SnPbSSe [No. 6] / DFT (LDA) (remark: doubtful: it includes the strain energy of another functional's geometry) / formation enthalpy: -0.5 eV atom⁻¹